DFT results

Compound  System  Theory  Remark  EB(Rh 3d5/2) (EF = 0, calibrated to one experimental line) [eV]  Rh 3d5/2 binding energy shift relative to the substrate peak [eV]
bare Rh(111)  surface Rh atom (bonded to 9 Rh, and to Cl and Mo of the adsorbate; 0.1 Å above the adsorbate-free surface's top heavy atom) beside intact adsorbed MoO2Cl2, coverage 1.01 per nm²  PBEsol ΔSCF on r²SCAN+rVV10 geometries  its lab check passed, but had no case like this; at best metastable, as a reacted form is lower  307.16  -0.06